r2SCAN with HSE06 band edges gives CdSe(10-10) with an Yb3Ge5 overlayer (remark: this method failed a lab check: a barrier's change between two contacts on one III–V crystal; this method failed a lab check: a barrier's change between two nitrides or other such compounds on Si or Ge) a φ_Bn of -0.359 eV and a φ_Bp of 1.77 eV.

r2SCAN+rVV10 with HSE06 band edges predicts that Pm-3m VTc(100) on P42/mnm SnO2(110) (remark: this method failed a lab check: a barrier's change between two metals on one substrate) has a φ_Bn of -0.375 eV and a φ_Bp of 3.23 eV.

r2SCAN+rVV10 with HSE06 band edges gives Ga2AsP(100) [P-4m2] [zincblende (110)] covered by Al(110) [Fm-3m] (remark: this method failed a lab check: a barrier's change between two metals on one substrate) a φ_Bn of 1.20 eV and a φ_Bp of 0.564 eV.

r2SCAN+rVV10 with HSE06 band edges gives BaO(100) [Fm-3m] covered by MnIr(112) [P4/mmm] (remark: this method failed a lab check: a barrier's change between two metals on one substrate) a φ_Bn of 0.427 eV and a φ_Bp of 2.80 eV.

r2SCAN+rVV10 with HSE06 band edges gives the Pt(111)–CaWO4(001) interface a φ_Bn of 1.79 eV.

r2SCAN with HSE06 band edges gives ZnS(110) with a VN overlayer (remark: this method failed a lab check: a barrier's change between two contacts on one III–V crystal; this method failed a lab check: a barrier's change between two nitrides or other such compounds on Si or Ge) a φ_Bn of 1.39 eV and a φ_Bp of 1.97 eV.

r2SCAN+rVV10 with HSE06 band edges predicts that DyCl3(001) [Cmcm] covered by TiN(100) [Fm-3m] (remark: this method failed a lab check: a barrier's change between two metals on one substrate; 4f levels left out) has a φ_Bn of 0.195 eV and a φ_Bp of 4.59 eV.

r2SCAN+rVV10 with HSE06 band edges gives P63/mmc Ti(10-11) on I23 Bi12GeO20(110) (remark: this method failed a lab check: a barrier's change between two metals on one substrate) a φ_Bn of 1.11 eV and a φ_Bp of 2.26 eV.

r2SCAN+rVV10 with HSE06 band edges predicts that ZnSnSb2(100) [I-42d] covered by Pt(100) [Fm-3m] (remark: this method failed a lab check: a barrier's change between two metals on one substrate) has a φ_Bn of 0.617 eV and a φ_Bp of -0.255 eV.

r2SCAN+rVV10 with HSE06 band edges predicts that SnF4(001) [I4/mmm] covered by NbPd3(001) [I4/mmm] (remark: this method failed a lab check: a barrier's change between two metals on one substrate) has a φ_Bn of 0.00461 eV and a φ_Bp of 5.54 eV.

r2SCAN+rVV10 with HSE06 band edges predicts that BaH2(100) [Pnma] covered by Mo2B(211) [I4/mcm] (remark: this method failed a lab check: a barrier's change between two metals on one substrate) has a φ_Bn of 1.30 eV and a φ_Bp of 2.59 eV.

r2SCAN+rVV10 with HSE06 band edges predicts that CaS(100) [Fm-3m] covered by NiGe(001) [Pnma] (remark: this method failed a lab check: a barrier's change between two metals on one substrate) has a φ_Bn of 1.06 eV and a φ_Bp of 2.34 eV.